First-principles data

Within DFT-r2SCAN, Au2 Cu1 Hf2 Sc1 Zn3 in Amm2, no. 38 is found to have a 5d-projected electron count per Au site in the occupied bands of 9.5, a DOS-weighted average of E − E_F over occupied Au 5d states of -5.77 eV, a 3d-projected electron count per Zn site in the occupied bands of 9.9 and a DOS-weighted average of E − E_F over occupied Zn 3d states of -7.27 eV.
Within DFT-r2SCAN, Ba1 F2 O1 Se2 Sr1 Ti2 in I4mm, no. 107 is found to have a 4p-projected electron count per Se site in the occupied bands of 5.0, a DOS-weighted average of E − E_F over occupied Se 4p states of -4.79 eV, a 2p-projected electron count per F site in the occupied bands of 5.7 and a DOS-weighted average of E − E_F over occupied F 2p states of -7.49 eV.
Within DFT-r2SCAN, HfZrPd2Cu2Al2 in P-4m2 is found to have a 3d-projected electron count per Cu site in the occupied bands of 9.7, a DOS-weighted average of E − E_F over occupied Cu 3d states of -3.36 eV, a 3p-projected electron count per Al site in the occupied bands of 2.6 and a DOS-weighted average of E − E_F over occupied Al 3p states of -3.07 eV.
Al1 Ga4 Pd3 Y2 in P-4m2, no. 115 was studied in DFT-r2SCAN, where its 4p-projected electron count per Ga site in the occupied bands equals 2.3, its DOS-weighted average of E − E_F over occupied Ga 4p states equals -2.99 eV, its 3p-projected electron count per Al site in the occupied bands equals 2.2 and its DOS-weighted average of E − E_F over occupied Al 3p states equals -3.66 eV.
O4 Te1 Zn1 in Pnc2, no. 30 was studied in DFT-r2SCAN, where its 2p-projected electron count per O site in the occupied bands equals 5.1 and its barycentre of the filled part of the O 2p band referenced to the valence band edge E_v equals -3.14 eV.
Within DFT-r2SCAN, Mg2TiIn4 in I4/mmm is found to have a 3d-projected electron count per Ti site in the occupied bands of 3.1, a DOS-weighted average of E − E_F over occupied Ti 3d states of -1.44 eV, a 5s-projected electron count per In site in the occupied bands of 1.3, a DOS-weighted average of E − E_F over occupied In 5s states of -5.89 eV, a 5p-projected electron count per In site in the occupied bands of 2.5 and a DOS-weighted average of E − E_F over occupied In 5p states of -3.09 eV.
Within r2SCAN+rVV10, K3 Nb2 Se11 in P2_1/c, no. 14 is found to have a 3p-projected electron count per K site in the occupied bands of 6.0, a barycentre of the filled part of the K 3p band referenced to the valence band edge E_v of -13.66 eV, a 4d-projected electron count per Nb site in the occupied bands of 4.0, a 4p-projected electron count per Se site in the occupied bands of 4.4 and a barycentre of the filled part of the Se 4p band referenced to the valence band edge E_v of -2.65 eV.
C2H3ClCuN in Pnma, no. 62 was studied in r2SCAN+rVV10, where its 1s-projected electron count per H site in the occupied bands equals 0.6, its barycentre of the filled part of the H 1s band referenced to the valence band edge E_v equals -6.96 eV, its 3p-projected electron count per Cl site in the occupied bands equals 5.6 and its barycentre of the filled part of the Cl 3p band referenced to the valence band edge E_v equals -3.98 eV.